compound; space group; functional; mean atomic volume [Å³ per atom]
GeSe2 (germanium diselenide); No. 122; r2SCAN; 28